| Formula | System | Functional | Remark | Overall activation barrier including desorption (largest uphill energy difference from any state to a later one) [eV] |
|---|---|---|---|---|
| α-quartz SiO<sub>2</sub>(10-10) with 7.6 vicinal silanols per nm² | etch step (*O)3SiF + HF(g) + NH3(g) → (*O)2SiF2 + *OH + NH3(g) (HF breaking the Si-O back bond, with NH3 as the proton's relay), 1.31 nm² slab model | HSE06-D3(BJ)//r2SCAN+rVV10 | r2SCAN+rVV10 missed its lab check on barriers; a better way to the gas may need less; a higher saddle may lie on the way; a proton is already shared or passed in the adsorbed state; the reference surface relaxed to a lower form | 2.21 |